Formula, Space group, Method, Result
tetragonal Pd2Zr2RbAs3, P-4m2, r2SCAN+rVV10, density 6.18 g/cm³; cohesive energy 4.70 eV/atom; states at Fermi level 0.113 per eV per atom
TlInTeS, R3m, r²SCAN, density 6.95 g/cm³; energy above competing phases 98 meV/atom; cohesive energy 2.93 eV/atom
monoclinic Ti2TlRbO5, Cm, r²SCAN, density 5.24 g/cm³; energy above competing phases 32 meV/atom; cohesive energy 5.61 eV/atom
orthorhombic RhNaKH5, Ama2, r²SCAN, density 2.53 g/cm³; energy above competing phases 16 meV/atom; cohesive energy 2.75 eV/atom